DFT results

formula  space group  functional  calculated band gap [eV]
NiPdSiTi  F-43m  LDA (VWN)  0.00